DFT results

We ran harmonic transition-state theory on optB88-vdW//rev-vdW-DF2 on BH3* dissociation to BH2* + H* on (CH3)3CN/Mo(110) with 2.9 (CH3)3CN species/nm² (A = 1.75 nm²) (remark: the same calculation in rev-vdW-DF2 missed its lab check on clean surfaces' barriers; the barrier may be too high, as the path starts above the reactants' lowest state; any barrier to entering the layer is left out) and found that its log10 of the reactive sticking coefficient at 300 °C, neglecting site blocking by the layer is 0.0.

We ran harmonic transition-state theory on optB88-vdW//rev-vdW-DF2 on the reaction AlH3(N(CH3)3)* → AlH2(N(CH3)3)* + H* on Al-terminated RuAl(100) precovered with 22.3 Ru per nm² (A = 1.07 nm²) (remark: the same calculation in rev-vdW-DF2 missed its lab check on clean surfaces' barriers; the layer is metastable; may be too fast, as any rise to the separated fragments isn't counted) and found that its log10 of the reaction probability per incident gas molecule at 300 °C is 0.0.

When the surface reaction AlH2F_ads → AlH2_ads + F_ads on IrAl(110), Al/Ir termination is calculated with harmonic transition-state theory on rev-vdW-DF2 (remark: this method missed its lab check on barriers; the saddle has no imaginary mode on a rigid slab), the log10 of the reaction probability per incident gas molecule at 300 °C is 0.0.

When CH3OH* dissociation to CH2OH* + H* on CO/Rh(111) with 9.9 CO species/nm² (A = 1.01 nm²) is calculated with harmonic transition-state theory on rev-vdW-DF2 (remark: this method missed its lab check on clean surfaces' barriers; the barrier may be too high, as the path starts above the reactants' lowest state; any barrier to entering the layer is left out), the log10 of the reactive sticking coefficient at 300 °C, neglecting site blocking by the layer is -5.0.

When the reaction Co(acac)2* → Co(CH3C(O)CHC(CH2)O)(acac)* + H* on Al/Co-terminated CoAl(110) (acac: acetylacetonate) is calculated with harmonic transition-state theory on rev-vdW-DF2 (remark: this method missed its lab check on barriers), the log10 of the reaction probability per incident gas molecule at 300 °C is 0.0.

We ran harmonic transition-state theory on optB88-vdW//rev-vdW-DF2 on the reaction Ru(dmpd)2* → Ru(CH3C(CH)CHC(CH2)CH3)(dmpd)* + H* on Ru(0001) precovered with 5.0 H per nm² (1.59 nm² cell, dmpd: 2,4-dimethylpentadienyl) (remark: the same calculation in rev-vdW-DF2 missed its lab check on clean surfaces' barriers; the search may have missed a lower arrangement of the layer; the barrier may be too low, as DFT didn't follow the whole path; any barrier to entering the layer is left out; no saddle, as the path falls straight to the products; may be too fast, as any rise to the separated fragments isn't counted) and found that its log10 of the reactive sticking coefficient at 300 °C, neglecting site blocking by the layer is 0.0.

When the reaction NiCp2* → Ni(cyclo[CCHCHCHCH])(Cp)* + H* on Ni/Si-terminated NiSi(111) precovered with 1.9 (Cp) per nm² (A = 1.54 nm²) is calculated with harmonic transition-state theory on rev-vdW-DF2 (remark: this method missed its lab check on clean surfaces' barriers; any barrier to entering the layer is left out; may be too fast, as any rise to the separated fragments isn't counted), the log10 of the reactive sticking coefficient at 300 °C, neglecting site blocking by the layer is -0.5.

When the reaction Cu(acac)2* → Cu(CH3C(O)CHC(CH2)O)(acac)* + H* on Al-terminated θ-CuAl2(001) precovered with 1.1 acac per nm² (1.83 nm² cell, acac: acetylacetonate) is calculated with harmonic transition-state theory on RPBE//rev-vdW-DF2 (remark: may be too fast, as any rise to the separated fragments isn't counted), the log10 of the reactive sticking coefficient at 300 °C, neglecting site blocking by the layer is -0.3.

We ran harmonic transition-state theory on rev-vdW-DF2 on AlH(CH3)2* → Al(CH3)2* + H* on Al-precovered Al/Sc-terminated Al3Sc(111) (16.4 Al/nm²) (A = 1.16 nm²) (remark: this method missed its lab check on clean surfaces' barriers; the barrier may be too high, as the path starts above the reactants' lowest state; counts from the reactant's rearranged layer) and found that its log10 of the reaction probability per incident gas molecule at 300 °C is 0.0.

We ran harmonic transition-state theory on rev-vdW-DF2 on the dissociation of Si2H6* into SiH3SiH2* and H* on the Si-terminated (112) surface of tetragonal MoSi2 precovered with 16.9 Si/nm² (A = 1.24 nm²) (remark: this method missed its lab check on clean surfaces' barriers; the layer has a lower arrangement that the search missed; the surface itself rearranges; counts from the reactant's rearranged layer) and found that its log10 of the reaction probability per incident gas molecule at 300 °C is -1.8.

When the reaction Ir(MeCp)(chd)* → Ir(cyclo[CH2CHCHCHCHCH])(MeCp)* + H* on Ir(111) precovered with 1.2 (MeCp) per nm² (1.61 nm² cell, chd: 1,3-cyclohexadiene) is calculated with harmonic transition-state theory on r2SCAN+rVV10//rev-vdW-DF2 (remark: the same calculation in rev-vdW-DF2 missed its lab check on clean surfaces' barriers; any barrier to entering the layer is left out; may be too fast, as any rise to the separated fragments isn't counted), the log10 of the reactive sticking coefficient at 300 °C, neglecting site blocking by the layer is 0.0.

When the surface reaction SiH3F_ads → SiH2F_ads + H_ads on Ti5Si3(0001), Si/Ti termination is calculated with harmonic transition-state theory on r2SCAN+rVV10//rev-vdW-DF2 (remark: the same calculation in rev-vdW-DF2 missed its lab check on barriers; the saddle has no imaginary mode on a rigid slab; run without spin, with rev-vdW-DF2's change with spin added; the program warned about an electronic state; the barrier may be too low, as DFT didn't follow the whole path; it probably has a faster way to split; the saddle is mainly another motion than the bond's breaking), the log10 of the reaction probability per incident gas molecule at 300 °C is 0.0.

When the reaction Al(C2H5)3* → Al(C2H5)2* + C2H5* on Al/Ni-terminated NiAl(110) precovered with 3.0 (Cp) per nm² (A = 1.64 nm²) is calculated with harmonic transition-state theory on RPBE//rev-vdW-DF2 (remark: may be too fast, as any rise to the separated fragments isn't counted), the log10 of the reactive sticking coefficient at 300 °C, neglecting site blocking by the layer is -29.8.